Computed values

PBEsol+SOC gives the (101) surface of Co2CuAl3 (space group #123) (5.4 Å thick film) a N(E) within ~0.2 eV of E_F of 0.697 states/eV per atom, a largest single-site spin moment (m_max) of 0.728 μB and a largest magnitude of the atomic orbital moment μ_L of 0.067 μB. r2SCAN predicts that the (11-20) surface of Ba2Pd6AlSb (space group #166) (10.3 Å thick film) (remark: doubtful: the cell's symmetry or starting geometry may have kept it from a lower structure) has a N(E) within ~0.2 eV of E_F of 0.473 states/eV per atom. MS1 predicts that the (101) surface of Nb8Au (space group I4/mmm) (9.5 Å film) has a N(E) within ~0.2 eV of E_F of 1.098 states/eV per atom. PBEsol gives the (110) surface of TaFeRhZn (space group #216) (6.4 Å thick film) (remark: doubtful) a N(E) within ~0.2 eV of E_F of 0.886 states/eV per atom, a spin polarization P close to the Fermi level of -17.63 % and a largest single-site spin moment (m_max) of 1.765 μB. r2SCAN predicts that the (010) surface of Ag2GaS3 (space group #9) (12.0 Å thick film) has a N(E) within ~0.2 eV of E_F of 0.671 states/eV per atom. HSE06 predicts that the (110) surface of V3Ir (space group #225) (8.4 Å thick film) has a N(E) within ~0.2 eV of E_F of 0.581 states/eV per atom. vdW-DF-C09 predicts that the (110) surface of Co4Ni (space group I4/m) (11.6 Å film) has a N(E) within ~0.2 eV of E_F of 1.093 states/eV per atom, a spin polarization P close to the Fermi level of -71.11 % and a largest single-site spin moment (m_max) of 1.936 μB. PBEsol+D3(BJ)+SOC predicts that the (100) surface of Sc2Pd2Ga (space group Immm) (8.5 Å film) has a N(E) within ~0.2 eV of E_F of 0.773 states/eV per atom. HSE06 gives the (100) surface of TaSn2 (space group #70) (8.4 Å thick film) a N(E) within ~0.2 eV of E_F of 0.456 states/eV per atom. HSE06 gives the (010) surface of Hf3WC4 (space group #12) (6.4 Å thick film) a N(E) within ~0.2 eV of E_F of 0.282 states/eV per atom. optB88-vdW gives ScPtGaAl (space group #36) a N(E) within ~0.2 eV of E_F of 0.400 states/eV per atom. HSE06 predicts that the (110) surface of Mn2CoZn (space group F-43m) (4.0 Å film) (remark: doubtful) has a N(E) within ~0.2 eV of E_F of 0.396 states/eV per atom and a spin polarization P close to the Fermi level of -20.50 %. PBEsol predicts that the (001) surface of Mg2Ni4C (space group #141) (11.2 Å thick film) has a N(E) within ~0.2 eV of E_F of 0.734 states/eV per atom. r²SCAN+SOC predicts that BaAu4As2 (space group C2/m) has a N(E) within ~0.2 eV of E_F of 0.239 states/eV per atom. PBEsol gives the (10-10) surface of LaNi3Si2 (space group #194) (6.8 Å thick film) a N(E) within ~0.2 eV of E_F of 0.616 states/eV per atom. AM05 gives a (110) film of MnFe2Ge (about 8 Å thick) a N(E) within ~0.2 eV of E_F of 0.924 states/eV per atom, a spin polarization P close to the Fermi level of -9.06 % and a largest single-site spin moment (m_max) of 2.970 μB.